Simulation summary

r²SCAN+rVV10 with HSE06 band edges gives P4/nmm BiOCl(001) on Fd-3m MgRh2O4(100) (remark: this method missed its lab check) a barrier height for holes going from BiOCl to MgRh2O4 of -2.54 eV and a barrier height for electrons going from MgRh2O4 to BiOCl of -2.42 eV.
r²SCAN+rVV10 with HSE06 band edges gives CaTe (100) (Fm-3m) on a Ga2S3 (010) (Cc) substrate a barrier height for holes going from CaTe to Ga2S3 of 1.77 eV and a barrier height for electrons going from Ga2S3 to CaTe of 0.82 eV.